Relaxed structures from a DFT study of interstitial N near the interface of amorphous HfO2 on amorphous InGaZn4O7

They can include metastable forms and reference structures, such as a clean host or a free molecule. Learned potentials proposed many of the starting structures, and made any amorphous part.

A periodic cell (Ga22Hf80In22NO314Zn88, charge +4, net moment 1 μB), relaxed in HSE06:
527
Lattice="11 11 0 -11 11 0 0 0 26.5684" pbc="T T T"
O -6.617 8.625 0.1
O 4.494 8.718 0.239
O 3.007 6.555 0.64
O 0.196 7.249 0.618
O 2.94 17.479 0.633
O -0.056 18.156 0.591
In 1.396 2.488 0.852
Zn 2.013 8.249 0.916
O 6.592 8.613 0.892
O -4.207 8.966 0.859
O -1.277 9.503 0.86
In 1.56 13.481 0.898
O 9.467 9.499 0.984
Zn 0.138 10.844 1.024
Zn -0.052 21.798 1.004
Zn -3.663 7.098 1.089
N 5.385 8.198 1.066
Zn -3.377 17.642 1.144
O -9.226 9.991 1.244
O -4.846 5.563 1.324
Zn -8.2 8.388 1.336
O -4.833 16.382 1.319
O 1.362 4.48 1.43
O 5.365 10.98 1.383
Zn -5.136 12.766 1.394
Zn 5.767 12.88 1.448
O 1.858 10.001 1.472
O -5.875 10.961 1.494
O 1.312 15.452 1.458
In -3.034 10.516 1.553
In 7.677 10.483 1.678
Zn 4.374 5.813 1.923
Zn 4.383 17.015 1.943
O -0.241 1.576 2.025
O -0.101 12.587 2.024
Zn 3.492 10.89 2.068
Zn -7.75 11.03 2.078
Zn -0.867 7.95 2.209
O 4.946 7.863 2.239
Zn -0.864 18.964 2.242
O -3.184 12.43 2.303
Zn -5.475 9.152 2.416
O 7.665 12.394 2.47
O 2.727 12.726 2.48
O -8.469 12.812 2.474
O -5.716 14.205 2.563
O 5.348 14.3 2.621
O -2.143 4.085 2.718
Zn -4.11 4.411 2.724
O -2.138 15.08 2.722
Ga -1.792 2.312 2.821
O -2.568 7.223 2.775
O -6.802 7.846 2.793
Ga -1.677 13.334 2.778
Zn -4.12 15.223 2.768
O -2.541 18.128 2.768
Zn 1.442 5.18 3.171
Zn 1.464 16.171 3.205
O -3.97 9.93 3.539
O 3.43 5.547 3.594
O 3.433 16.462 3.632
Zn 0.911 1.851 3.713
O 0.102 6.477 3.694
O 7.054 9.854 3.684
Zn 1.038 12.758 3.705
In -7.323 14.092 3.749
O 0.114 17.463 3.712
In 3.701 14.223 3.755
Zn 5.481 8.751 3.908
O -0.711 9.154 3.921
O 4.147 10.297 3.984
O -7.076 10.605 3.955
O -0.7 20.135 3.986
In -1.981 5.688 4.141
In -1.98 16.67 4.159
Zn 5.864 11.37 4.339
O 1.716 3.553 4.395
Zn -2.834 8.664 4.442
Zn -5.262 11.179 4.373
O 1.715 14.487 4.398
O -1.05 1.856 4.536
O -1.008 12.829 4.504
Ga 3.693 18.134 4.495
O 2.238 8.254 4.552
O -3.959 15.859 4.638
O 2.212 19.342 4.642
O -3.931 4.877 4.651
Zn -0.888 10.913 4.722
Ga 0.406 7.936 4.784
Zn 8.377 8.83 4.755
Zn 10.228 10.928 4.791
Ga 0.443 18.881 4.828
Ga 3.376 6.779 4.983
O 5.002 13.043 5.024
O 1.371 11.244 5.075
O -9.725 11.321 5.119
O -6.019 13.069 5.067
Ga -8.258 10.047 5.182
Ga 2.78 9.954 5.162
O 5.046 7.527 5.39
Zn -4.665 14.349 5.54
Zn 6.347 14.361 5.523
O -2.712 7.186 5.667
O -5.939 7.404 5.669
O -2.778 18.173 5.717
Zn 0.97 4.623 5.893
O -0.992 4.938 5.877
Zn 0.998 15.625 5.915
O -1.009 15.911 5.882
Zn -1.471 3.038 6.132
Zn -4.496 6.138 6.115
O 8.908 10.349 6.121
O -2.116 10.38 6.108
Zn -1.434 14.004 6.113
Zn -4.471 17.131 6.119
O 2.384 5.968 6.333
O -4.985 10.844 6.346
O 6.02 10.813 6.336
O 2.241 17 6.423
O 0.132 7.902 6.594
Ga 1.217 12.298 6.636
O 0.022 18.887 6.601
Ga 1.18 1.35 6.684
O -3.245 13.404 6.734
O 7.75 13.371 6.727
Zn -5.655 8.982 6.774
Zn -6.348 12.246 6.791
Zn 4.701 12.276 6.785
O 0.449 2.993 6.937
Zn 5.279 9.002 6.925
O 3.309 9.458 6.883
O -7.622 9.632 6.876
Ga -3.326 11.49 6.937
O 0.473 13.935 6.913
O 5.333 15.489 6.904
O -5.65 15.602 6.898
Ga 7.68 11.464 6.955
In -1.565 6.563 7.34
Zn -0.82 9.552 7.37
O 2.879 12.072 7.389
In -1.557 17.528 7.361
O -8.168 12.176 7.452
Zn 3.663 16.25 7.502
Zn -0.757 20.534 7.458
O 0.055 0.322 7.71
Zn 3.696 5.188 7.67
Zn 1.872 7.592 7.74
O 0.114 11.272 7.689
Zn 1.826 18.471 7.716
O -3.39 5.523 7.984
O -3.363 16.495 8.027
O 6.227 8.239 8.394
O -4.676 8.327 8.363
In -4.412 14.659 8.443
Ga -8.339 10.434 8.477
Ga 2.678 10.443 8.495
O -5.767 13.045 8.494
O 5.252 12.989 8.51
In 6.546 14.66 8.459
Zn 0.609 3.884 8.745
O -0.286 5.609 8.724
O -1.628 8.382 8.736
O 7.675 11.199 8.749
O -3.334 11.253 8.743
Zn 0.663 14.874 8.714
O -0.27 16.583 8.733
O 3.414 6.852 8.815
O -1.633 19.363 8.783
O 1.393 20.091 8.783
O 1.437 9.118 8.886
O 2.622 15.115 8.93
O 3.461 17.886 8.904
O 2.574 4.125 8.985
Zn -7.704 13.323 9.232
Zn 3.335 13.334 9.229
Ga 0.249 11.921 9.424
Ga 0.236 0.915 9.457
Zn -6.377 8.34 9.484
In -4.254 6.454 9.629
O -6.816 10.243 9.611
O 4.194 10.214 9.624
Zn -5.272 11.551 9.62
In -4.254 17.462 9.644
Zn 4.546 8.273 9.714
Zn 5.747 11.509 9.653
O -0.325 2.583 9.826
In -3.33 9.347 9.804
O -8.973 11.73 9.844
O 2.052 11.784 9.813
O -0.308 13.59 9.8
In 7.717 9.322 9.857
O -5.676 15.927 10.044
O 5.366 15.886 10.037
In -0.124 8.963 10.301
O -0.912 10.899 10.362
O 10.095 10.879 10.388
Zn -2.748 12.353 10.434
Zn 8.283 12.352 10.43
O -3.653 14.127 10.415
O 7.388 14.12 10.403
In -0.053 19.949 10.36
In 3.283 5.538 10.507
Ga -0.709 5.938 10.465
In 3.313 16.486 10.476
Ga -0.696 16.92 10.468
O -2.553 6.115 10.876
O -4.935 7.983 10.863
O 6.231 8.046 10.921
O -2.544 17.108 10.875
O 4.1 13.079 11.049
O 0.571 18.113 11.045
O 0.509 7.164 11.059
O -4.109 10.991 11.091
O 6.95 10.998 11.112
O -6.945 13.094 11.052
Zn 5.595 14.337 11.386
Zn -5.447 14.357 11.375
O -2.079 8.882 11.48
In -7.672 10.97 11.548
O -1.997 19.861 11.525
Zn -2.543 4.265 11.635
O 3.744 7.332 11.596
In 3.327 11.014 11.551
Zn -2.557 15.264 11.636
O -0.523 4.57 11.704
O -0.562 15.555 11.715
Zn -0.23 2.63 11.788
Zn -0.219 13.628 11.76
O -9.408 9.783 11.927
O 1.565 9.906 11.957
Zn 2.025 8.051 12.125
O 2.31 15.598 12.091
O 3.731 17.884 12.106
O 2.401 4.696 12.193
Zn -1.576 10.639 12.241
Zn 2.075 18.934 12.18
Zn 9.417 10.636 12.264
O -1.918 12.612 12.287
O 9.095 12.617 12.311
Zn -8.239 13.681 12.427
Zn 2.768 13.684 12.426
Zn -2.713 18.382 12.538
Zn -2.678 7.391 12.553
Ga -5.821 7.942 12.584
Ga 5.176 8.028 12.606
O -6.291 9.722 12.582
O 4.746 9.826 12.616
Zn -4.637 10.781 12.943
O 1.038 1.841 12.976
Zn 6.411 10.831 12.964
O 1.024 12.875 12.991
Zn 0.559 5.49 13.1
Zn 0.568 16.438 13.084
O -5.856 14.994 13.197
O 5.162 15.022 13.174
O -4.434 7.039 13.426
O 6.519 7.013 13.412
O -7.246 11.925 13.459
O 3.703 11.999 13.468
O -2.793 4.124 13.56
O -2.813 15.101 13.561
Zn 3.504 16.142 13.619
O 1.451 7.165 13.732
Zn -9.95 10.853 13.706
Zn 1.037 10.905 13.712
Zn 3.493 4.961 13.828
O -4.45 12.606 13.802
O 6.563 12.646 13.799
O 1.384 18.118 13.785
O -1.405 6.669 13.872
O -0.804 9.989 13.876
Ga -2.728 13.274 13.858
Ga 8.292 13.298 13.88
O -1.467 17.664 13.893
O -0.79 20.984 13.897
Zn -4.488 5.097 13.975
Zn -4.5 16.081 13.968
Zn -0.233 8.149 14.317
O -3.841 9.6 14.298
O 7.179 9.582 14.277
Zn -0.264 19.118 14.33
O 2.97 14.246 14.436
O 2.94 3.131 14.45
O -0.06 4.286 14.644
O 4.498 8.159 14.628
Zn -6.917 10.244 14.615
Zn 4.065 10.307 14.598
O -6.476 8.205 14.738
Hf -6.179 13.194 14.709
Hf 4.818 13.266 14.68
O -0.067 15.281 14.654
O -8.81 9.723 14.896
O 2.196 9.755 14.911
Hf 1.092 2.667 15.003
Hf 1.151 13.717 14.991
O -1.713 12.527 15.19
O 9.341 12.559 15.196
Hf -1.724 16.261 15.35
Hf -1.705 5.282 15.36
Hf 2.574 7.73 15.407
Hf -2.262 10.341 15.378
Hf 8.746 10.323 15.382
O 3.121 16.775 15.443
Hf 2.572 18.719 15.426
O 3.053 5.757 15.515
Hf 6.514 7.841 15.507
Hf -4.49 7.855 15.534
O -3.718 5.911 15.617
O -10.03 11.834 15.609
O 0.969 11.886 15.613
O -3.74 16.892 15.611
O -6.227 11.669 16.043
O 4.771 11.707 16.009
O 5.128 14.788 16.045
O 0.639 7.946 16.134
O -2.521 8.356 16.114
O -5.925 14.77 16.053
O -2.536 19.345 16.112
O -2.785 3.784 16.244
O -2.818 14.769 16.244
O 0.64 18.956 16.165
O 7.538 11.482 16.527
O -0.745 10.013 16.617
O -3.46 11.457 16.578
O -0.765 20.997 16.644
O 1.793 3.288 16.821
O 1.837 14.327 16.828
Hf -9.697 10.263 16.877
Hf 1.311 10.294 16.863
O -5.608 6.564 17.027
O 5.393 6.583 17.008
O -5.12 9.093 17.034
O 5.839 9.115 16.956
Hf 3.404 15.63 17.1
O -1.193 17.025 17.144
Hf 3.352 4.595 17.169
O -1.167 6.04 17.154
O -8.102 8.76 17.2
O 2.9 8.756 17.187
Hf -2.271 13.074 17.223
Hf 8.739 13.078 17.221
Hf -4.398 4.73 17.373
Hf -0.909 8.06 17.449
Hf -4.421 15.709 17.364
Hf -0.912 19.034 17.462
Hf 5.85 11.072 17.642
Hf -5.149 11.053 17.688
O -0.749 14.504 18.049
O -0.756 3.508 18.084
O -9.067 11.677 18.104
O 1.947 11.703 18.084
Hf -6.528 7.922 18.192
Hf 4.477 7.933 18.169
O -0.85 1.032 18.3
O 2.977 6.215 18.342
O -0.856 12.038 18.313
O -3.761 13.855 18.336
O 7.247 13.867 18.325
O 2.979 17.212 18.31
Hf 0.896 2.283 18.526
Hf 0.916 13.307 18.509
O -6.12 15.253 18.509
O 4.89 15.26 18.502
O 0.33 9.4 18.641
O 0.307 20.392 18.661
O -3.315 5.827 18.762
O -3.332 16.824 18.762
O -2.241 8.668 18.93
O -2.268 19.651 18.909
O -6.285 9.87 18.985
O 4.765 9.87 18.965
O -3.51 11.271 19.04
O 7.497 11.28 18.986
O 2.327 3.79 19.2
Hf -1.453 5.094 19.188
O -5.922 12.474 19.226
O 5.102 12.483 19.216
O 2.321 14.782 19.236
Hf -1.447 16.071 19.175
O 0.334 6.884 19.385
O 0.311 17.861 19.35
Hf -1.634 10.607 19.568
Hf 9.356 10.594 19.56
O -5.362 7.422 19.842
O 5.602 7.383 19.831
Hf 1.869 16.681 20.047
Hf 1.872 5.69 20.063
Hf -6.821 14.195 20.081
Hf 4.185 14.228 20.084
Hf -3.353 18.599 20.218
Hf -3.334 7.671 20.284
Hf -3.799 12.966 20.322
Hf 7.197 12.977 20.276
O -2.365 3.637 20.388
Hf 1.071 8.76 20.361
O -2.351 14.604 20.377
Hf 1.043 19.744 20.376
O 0.619 1.99 20.537
O 0.633 12.984 20.524
O 2.76 7.562 20.64
O -8.618 10.275 20.645
O 2.414 10.296 20.561
Hf -6.665 10.951 20.574
Hf 4.372 10.96 20.551
O 2.758 18.57 20.608
O -0.051 4.679 20.743
O -0.059 15.653 20.716
O 8.964 12.117 20.827
O -1.995 6.402 20.924
O -2.021 12.097 20.877
O -2.005 17.369 20.902
O -0.106 10.33 21.06
O -5.111 14.417 21.093
O 5.895 14.383 21.128
O -0.141 21.33 21.061
O 3.561 4.98 21.189
O -7.685 12.646 21.203
O 3.343 12.654 21.181
O 3.581 16.014 21.18
O -2.624 9.505 21.315
O 8.351 9.483 21.279
O -4.857 11.503 21.436
O 6.188 11.489 21.423
Hf -1.014 2.721 21.568
Hf -0.985 13.714 21.557
Hf -6.304 7.382 21.666
Hf 4.679 7.375 21.662
Hf 1.597 11.708 21.821
O -6.294 9.428 21.917
O 4.771 9.411 21.866
Hf -9.444 11.704 21.858
O 6.74 7.888 22.119
O -0.049 8.001 22.115
O -0.085 18.976 22.086
O -4.273 7.982 22.16
O 1.379 16.957 22.293
Hf -0.746 5.864 22.415
O 1.404 5.974 22.376
Hf -0.769 16.87 22.411
Hf 6.721 9.947 22.569
O -5.233 5.896 22.658
Hf -4.412 10.031 22.716
O -3.185 13.517 22.671
O 7.893 13.543 22.689
O 5.653 5.885 22.752
Hf -1.139 9.894 22.83
Hf -4.481 15.061 22.941
Hf -1.05 20.864 22.895
O -0.195 1.148 22.956
O 1.747 3.246 22.968
O 1.721 9.746 23.008
O -0.137 12.137 22.969
O 1.735 14.301 23.012
Hf 6.546 15.079 22.952
Hf 2.963 4.667 23.109
O -9.548 9.74 23.091
Hf 2.937 15.747 23.118
O -0.684 3.935 23.195
O -0.726 14.932 23.182
O 3.541 18.247 23.346
O -2.696 5.504 23.426
O 3.522 7.318 23.377
O -2.754 16.503 23.395
Hf 1.493 7.774 23.493
O 8.283 10.886 23.519
Hf 1.508 18.702 23.48
O -2.728 10.884 23.586
O -6.389 14.467 23.626
O 4.608 14.564 23.639
O -8.708 11.973 23.832
O 2.405 12.039 23.764
O -2.215 19.312 23.844
O -2.158 8.304 23.859
Hf -3.876 7.079 24.098
Hf -3.879 18.066 24.086
O -5.298 11.581 24.232
O 5.712 11.782 24.284
Hf 0.525 2.465 24.479
O -4.937 8.885 24.493
O 6.025 8.944 24.475
Hf 0.494 13.527 24.502
O -0.063 17.759 24.498
O 0.035 6.733 24.6
Hf -3.272 12.521 24.638
Hf 7.81 12.534 24.581
O -0.112 9.591 24.7
Hf -6.992 12.874 24.837
Hf 4 13.025 24.838
Zn -1.883 4.182 24.871
O 2.566 5.633 24.907
O -3.845 14.598 24.938
O 7.161 14.58 24.95
Zn -1.898 15.17 24.873
O 2.415 16.704 24.857
O -0.292 20.717 24.874
Hf 1.853 10.519 24.956
O -1.457 2.144 25.125
Hf -9.21 10.43 25.11
O -1.492 13.121 25.102
O -5.385 6.156 25.264
O 5.626 6.185 25.343
O 2.145 19.41 25.277
Hf 3.918 7.114 25.385
O 2.289 8.498 25.357
Hf -7.1 7.161 25.454
O 2.354 2.914 25.609
O 2.34 13.96 25.621
O -0.047 4.131 25.739
Hf -1.147 8.111 25.657
O -0.078 15.168 25.721
Hf -1.177 19.101 25.682
Hf 5.599 10.442 25.826
O -7.354 11.038 25.764
O 3.661 11.099 25.774
O -2.736 6.925 25.93
O -2.799 17.92 25.918
Hf -5.452 10.194 26.026
O 0.805 11.913 26.024
O 0.739 0.92 26.074
Zn -5.111 15.343 26.233
Zn 5.922 15.44 26.248
Hf 1.105 5.589 26.339
O 7.38 11.28 26.254
O -3.75 11.419 26.322
O -5.926 13.577 26.354
O 5.04 13.686 26.402
Hf 1.062 16.651 26.41
